Within r²SCAN with HSE06's shift, a-Zn0.7Mg0.25In0.05O1.025 (remark: a learned potential made the glass) is found to have a refractive index at 633 nm of 1.984.
a-SiAlOxNy (Si:Al = 76:24, O:N = 84:16) was studied in r²SCAN+rVV10 (remark: a learned potential made the glass; this method failed its lab check; its conductivities tend to be low), where its Allen-Feldman thermal conductivity at 300 K equals 1.02 W/(m K) and its thermal diffusivity at 300 K equals 0.530 mm²/s.
a-ZrLaOxNy (Zr:La = 68:32, O:N = 71:29) was studied in r²SCAN+rVV10 (remark: a learned potential made the glass), where its density equals 5.710 g/cm³, its Young's modulus equals 114.950 GPa, its mean coordination of the cations equals 6.074, its mean bond length equals 2.266 Å and its formation energy equals -3.060 eV/atom.
Within r²SCAN+rVV10, amorphous Zn47Si21Sn17W15 oxide (remark: a learned potential made the glass) is found to have a Cahill-Pohl minimum thermal conductivity at 300 K of 0.88 W/(m K), a Cahill-Pohl minimum thermal conductivity at high temperature of 0.97 W/(m K), a longitudinal speed of sound of 4.57 km/s and a transverse speed of sound of 2.43 km/s.